Calculated properties

formula; case; method; remark; 0 K thermochemical threshold energy [eV]
the gas-phase dissociative electron attachment e⁻ + IrF2 → IrF + F⁻; -; CCSD(T)//ωB97X-D3(BJ); not checked against measurements; 1.53
gas-phase ion-pair formation e⁻ + SnMe3(acac) → SnMe2(acac)⁺ + CH3⁻ + e⁻; acac: acetylacetonato; ωB97M-V//ωB97X-D3(BJ); not checked against measurements; 7.70
gas-phase ion-pair formation e⁻ + HfMeCl3 → HfMeCl2⁺ + Cl⁻ + e⁻; -; B2GP-PLYP-D3(BJ)//ωB97X-D3(BJ); not checked against measurements; 9.18
O⁺ fragment ion production via e⁻ + IrOCl2 → IrCl2 + O⁺ + 2e⁻ in the gas phase; -; PBE0-D3(BJ)//ωB97X-D3(BJ); not checked against measurements; 18.06
gas-phase electron-impact ion-pair formation e⁻ + (InI3)2 → InI3⁺ + InI3⁻ + e⁻; -; PBE0-D3(BJ)//ωB97X-D3(BJ); not checked against measurements; 7.69
e + ReI4 → I + ReI3+ + 2e (dissociative ionization, gas phase); -; r2SCAN-D4//ωB97X-D3(BJ); not checked against measurements; 9.78
the gas-phase dissociative electron attachment e⁻ + (CH2SiH3)2 → SiH3CH2CH2SiH2 + H⁻; parent molecule: 1,4-disilabutane; CCSD(T)//ωB97X-D3(BJ); not checked against measurements; 3.20
the gas-phase ion-pair formation e⁻ + Sb2 → Sb⁺ + Sb⁻ + e⁻; parent molecule: diantimony; r2SCAN-D4//ωB97X-D3(BJ); "not checked against measurements; an atom's spin-orbit lowering may be too small"; 10.52
gas-phase ion-pair formation e⁻ + TiCpH3 → TiH3⁺ (rearranged) + Cp⁻ + e⁻; -; r2SCAN-D4//ωB97X-D3(BJ); not checked against measurements; 9.49
gas-phase dissociative electron attachment e⁻ + SiHMe2Cl → SiHMeCl⁻ + CH3; -; CCSD(T)//ωB97X-D3(BJ); not checked against measurements; 2.27
gas-phase dissociative electron attachment e⁻ + GaH2(NEtMe) → GaH2 + NEtMe⁻; -; PBE0-D3(BJ)//ωB97X-D3(BJ); not checked against measurements; 2.76
e + AlCl(NCO) → Cl + Al(NCO)+ + 2e (dissociative ionization, gas phase); -; B2GP-PLYP-D3(BJ)//ωB97X-D3(BJ); not checked against measurements; 12.07